[Cd(C₂H₇NO)(OH)(H₂O)₄]⁺(aq), octahedral, singlet, ligand bound by 1 amine N, protonated at alcohol O; ligand, in any protonation state: ethanolamine / ωB97M-V/SMD//B3LYP-D4 with no outer waters / Wiberg bond index between Cd and the amine N of the ligand 0.17 / bond order between cadmium and coordinated OH⁻ from Wiberg analysis 0.19 / Cd–Ow Wiberg bond index (min) 0.08 / largest Wiberg index between cadmium and any aqua ligand 0.09